{"formula": "monoclinic BaCu2(TeO3)2Cl2", "sg": "#4", "xc": "r2SCAN+U", "magnitude of the spin contribution to the copper magnetic moment in the presence of SOC [μB]": 0.69}
{"formula": "tetragonal AgCuInGaTe4", "sg": "#82", "xc": "r2SCAN+rVV10", "number of electrons in occupied 4d states per Ag atom": 9.9, "Ag 4d-band center vs. VBM (occupied states) [eV]": -4.14, "number of electrons in occupied 3d states per Cu atom": 9.8, "Cu 3d-band center vs. VBM (occupied states) [eV]": -2.20, "number of electrons in occupied 5s states per In atom": 1.2, "In 5s-band center vs. VBM (occupied states) [eV]": -6.36}
{"formula": "LiFe3Cl8", "sg": "C2/m", "xc": "r2SCAN+U+rVV10", "valence band DOS mass [m₀]": 6.1, "effective density of states for holes at T = 300 K [per cm³]": 3.8e+20, "energy separation to the next valence band of the same spin [eV]": 0.12}
{"formula": "monoclinic KCN7", "sg": "#14", "xc": "r2SCAN shifted to the HSE06 gap", "long-wavelength refractive index": 1.72, "high-frequency dielectric constant ε_∞": 2.96, "refractive index at 589 nm": 1.76, "optical birefringence (λ → ∞)": 0.595, "birefringence Δn at 589 nm": 0.654, "Abbe number V_d": 26}
{"formula": "Ba4MnTa3O12", "sg": "Im-3m", "xc": "r2SCAN", "spin-wave bandwidth [meV]": 39}
{"formula": "hexagonal Ag5Sb", "sg": "#189", "xc": "r2SCAN", "average partial charge on silver by Bader partitioning [e]": 0.00, "average partial charge on antimony by Bader partitioning [e]": 0.02}
{"formula": "Ca6Pb2NCl", "sg": "Fm-3m", "xc": "r2SCAN+rVV10", "number of electrons in occupied 6s states per Pb atom": 1.8, "Pb 6s-band center vs. VBM (occupied states) [eV]": -8.33, "number of electrons in occupied 6p states per Pb atom": 4.4, "Pb 6p-band center vs. VBM (occupied states) [eV]": -1.55, "number of electrons in occupied 2p states per N atom": 4.9, "N 2p-band center vs. VBM (occupied states) [eV]": -3.37}
{"formula": "trigonal CaHg(SO4)2", "sg": "#164", "xc": "r2SCAN shifted to the HSE06 gap", "refractive index at 589 nm (E ⊥ c)": 1.67, "RI at 589 nm (along c)": 1.78}